Calculated properties

At the PBEsol level, PdNi2Sn4 (space group C2/m) (remark: without LO-TO splitting) shows an ω_max(Γ) of 219 cm-1.
At the SevenNet-l3i5 (machine-learned potential) level, YScSi (space group I4/mmm, No. 139) (remark: without LO-TO splitting) shows an ω_max(Γ) of 250 cm-1.
According to PBEsol, CuClI (space group P-1, No. 2) (remark: without LO-TO splitting) has an ω_max(Γ) of 295 cm-1.
According to PBEsol, BaSr2Cu (space group R-3m, No. 166) (remark: without LO-TO splitting) has an ω_max(Γ) of 128 cm-1.
At the PET-MAD-S 1.6 (machine-learned potential) level, PdCuSn (space group I4/mmm, No. 139) (remark: without LO-TO splitting) shows an ω_max(Γ) of 200 cm-1.
According to PBEsol, YRhBi2 (space group C2/m, No. 12) (remark: without LO-TO splitting) has an ω_max(Γ) of 152 cm-1.
According to PBEsol, Fe2Ir3 (space group R-3m) (remark: without LO-TO splitting) has an ω_max(Γ) of 296 cm-1.
At the PET-OMAD-S (machine-learned potential) level, HfPdSi2 (space group Pmc21, No. 26) (remark: without LO-TO splitting) shows an ω_max(Γ) of 352 cm-1.